First-principles data

1. HfMg2Zn3 (1 0 1) surface (space group P4/mmm), slab thickness = 12.0 Å: DFT-PBEsol density of electronic states g(E) within roughly 0.2 eV on either side of the Fermi level 0.505 states/eV per atom
2. AlGePSr2 (0 1 0) surface (space group P21/m), slab thickness = 4.2 Å: HISS computed VBM–CBM gap 0.8 eV
3. Al2PdTi3 (1 0 0) surface (space group Cmmm), slab thickness = 7.6 Å: DFT-r2SCAN WF 4.1 eV
4. AgZn4 (1 0 0) surface (space group C2/m), slab thickness = 11.8 Å: DFT (LDA) (remark: doubtful: it includes the strain energy of another functional's geometry) surface energy 1.3 J m⁻²
5. Pt2SiY (space group Pnma): DFT-HSE06 computed VBM–CBM gap 0.0 eV
6. Ni5Cu3In4 (space group P2/m), neutral Cu vacancy (next to 2 Cu, 4 In and 6 Ni), 24-atom cell, from the pure elements: DFT-HSE06 (remark: doubtful: it includes the strain energy of another functional's geometry) formation enthalpy 1.1 eV
7. MgNb2O8Zr (space group P2), Lu_Zr defect, sublattice concentration 1/4: DFT-HSE06 computed largest gap near EF 4.275 eV, computed occupied-unoccupied gap 0.029 eV, cell spin magnetic moment 1 Bohr magnetons, highest spin moment of any atom 0.253 Bohr magnetons
8. Fe4HfMo (space group F-43m), Zr_Hf defect, sublattice concentration 1/4: DFT-r2SCAN length of lattice vector a 6.927 Å, average bond length at the dopant site (16 nearest neighbors) 2.913 Å, per-atom volume change ΔV/V0 0.340 %
9. InMg2Y3 (1 1 0) surface (space group P4/mmm), slab thickness = 8.0 Å: r²SCAN+D3(BJ)-ATM WF 3.8 eV
10. CdMgS2 (0 1 0) surface (space group Cm), slab thickness = 10.2 Å: DFT-HSE06 EA 3.4 eV
11. AsCo4Mg2P3 (space group Amm2): DFT-PBEsol density of electronic states g(E) within roughly 0.4 eV on either side of the Fermi level 0.600 states/eV per atom, GH 57.30 GPa, Young's modulus (Voigt–Reuss–Hill average) 152.9 GPa, highest Γ-point phonon frequency of the simulation cell 477.9 cm-1, mixing enthalpy with respect to I4/mmm MgCo2P2 and I4/mmm MgCo2As2 10.38 meV atom⁻¹, Poisson's ratio from the Hill-averaged bulk and shear moduli 0.334
12. AlPtTcTi (space group F-43m), neutral Ti_Pt defect, simulation box of 32 atoms: DFT-HSE06 computed largest gap near EF 0.478 eV, computed occupied-unoccupied gap 0.478 eV